Simulation summary

compound  case  method  remark  net s spin on the atom (in its PAW sphere) [electrons]  net p spin on the atom (in its PAW sphere) [electrons]  net d spin on the atom (in its PAW sphere) [electrons]
amorphous indium gallium zinc oxide with an atomic ratio of In:Ga:Zn = 3:1:1  In atom (neighbours O at 2.05, 2.12, 2.18 and 2.19 Å; H at 1.72 Å; nearest metal In at 3.02 Å; 1.72 Å from the defect) at an O vacancy with one H 2.4 Å away (charge 0; as H on metal; the missing O was bonded to 3 In and 1 Ga; the metals nearest to the vacant site are Ga at 1.6 Å, In at 2.3 Å, In at 2.5 Å, In at 3.6 Å and Ga at 3.8 Å)  LAK on r2SCAN geometries  a learned potential made the glass; it may ionize in a larger cell; this form is never the stable one in HSE06  -0.006  0.000  0.008
amorphous InGaZnO4 with a low mass density of 5.24 g cm⁻³  Zn atom (neighbours O at 1.87, 1.88 and 1.90 Å; nearest metal Ga at 2.83 Å; 2.78 Å from the defect) at an O vacancy holding one H (charge 0; as H on metal; the missing O was bonded to 2 Ga and 1 Zn; nearest metals Ga at 2.1 Å, Ga at 2.5 Å, Zn at 2.7 Å, Ga at 3.4 Å and In at 3.4 Å)  LAK on r2SCAN geometries  a learned potential made the glass; this form is never the stable one in HSE06  -0.002  -0.002  0.002